Calculated properties

We ran PBEsol (partly with r²SCAN force constants) + T-matrix and Boltzmann transport on a vacancy on O's site in ZnInGaO4 (R3m) (ordered model, (1 Zn + 3 In)-coordinated O site, charge +2, no free-carrier scattering, averaged over directions) (remark: the same calculation in r2SCAN missed its lab check on dopants that give free carriers; the defect's scattering is probably a little low; the real, disordered material conducts heat much less well; a lower structure may have been missed; this charge state may not be the stable one) and found that its critical defect density n_c for a 50% loss of lattice thermal conductivity (LTC) at 300 K is 9.1e+20 cm^-3.
We ran transition-state theory on rev-vdW-DF2//r²SCAN+rVV10 on the reaction O-H* + AsCl3 → O-AsCl2* + HCl (first ligand exchange) on hydroxylated α-cristobalite SiO₂(101) (single silanols, 4.9 OH/nm²) (simulation box cross-sectional area: 1.63 nm2) (remark: r2SCAN+rVV10 missed its lab check on barriers) and found that its log_10 k(300 °C) for barrier crossing by the adsorbed reactant (k in s⁻¹) is 4.3 and its log_10 k(400 °C) for barrier crossing by the adsorbed reactant (k in s⁻¹) is 5.3.
When Ir(cyclo[C(CH2CH2)CHCHCHCH])(cod) adsorbed on Ir(100) (cod: 1,5-cyclooctadiene) is calculated with optB88-vdW//rev-vdW-DF2 (remark: the same calculation in rev-vdW-DF2 missed its lab check; an adsorbate's ring lies on the surface, and has nearly left its metal), the formation energy referenced to solid Ir and gas-phase CH₄ and H₂ is 10.97 eV.
We ran rev-vdW-DF2 on the reaction AlH* → Al* + H* on Al/Cu-terminated θ-CuAl2(101) (remark: this method puts whole depositions too far uphill) and found that its energy change of the surface reaction, each species adsorbed on its own is -0.29 eV.
We ran ωB97M-V/SMD//B3LYP-D4 with 12 explicit outer waters and a learned potential's vibrations on the aqueous conversion of [Ce(C3H3O4)(H2O)7]³⁺ (capped square antiprismatic, singlet, ligand bound by 2 carboxyl O, protonated at carboxyl O) to [Ce(C3H3O4)(H2O)8]³⁺ (capped square antiprismatic, singlet, ligand bound by 1 carboxyl O, protonated at carboxyl O) (balanced by liquid water; ligand, in any protonation state: malonate) (remark: not checked against measurements; unsure by about 10 kJ/mol) and found that its standard-state Gibbs free energy change (25 °C) is 39.0 kJ mol⁻¹.
When the 10 non-hydroxyl O atoms (those within 4 Å of the defect) at interstitial H (charge -1; as a hydroxyl; nearest metals Zn at 2.5 Å, Zn at 2.6 Å, Ga at 2.7 Å, Zn at 2.7 Å and Ga at 2.7 Å) in gallium zinc oxide (amorphous, 1 Ga per 2 Zn) is calculated with r²SCAN (remark: not checked against measurements; a learned potential made the glass; metals trap two of the electrons, and in HSE06 such forms are almost never as stable as charge +1; includes a lasting rearrangement of the glass; without the cell's charged background, about 0.2 eV higher per unit of positive charge), the average initial-state O 1s core-level binding energy shift relative to the same atoms in the defect-free structure is -0.11 eV.
When Sr on Hf's site next to Ti on Hf's site in monoclinic HfO2 (P21/c) (charge -1, spin 1/2, about C1 symmetry, nucleus: O with 1 O at 2.12 Å and 3 Hf at 2.13 to 2.20 Å, with the most spin) is calculated with r²SCAN on HSE06 geometries (remark: this charge is never the stable one), the ¹⁷O C_Q is -8.15 MHz and the ∫(ρ↑ − ρ↓) dV over the atom's Voronoi cell is 0.558 electrons.
When a bilayer of GaSe-type Ga2SeTe (Te-Ga-Ga-Se from the bottom) on ZrSe2 in AbC BccB stacking (stacking notation starts at the bottom, capitals mark anions, common in-plane lattice imposed on the layers) is calculated with rev-vdW-DF2 (remark: not checked against measurements; rough, as the gap is nearly or fully closed; sensitive to the choice of valence shells), the energy relative to AbC AbbA stacking is 18.38 meV per unit cell and the vertical separation between the closest atomic planes of neighboring layers is 3.293 Å.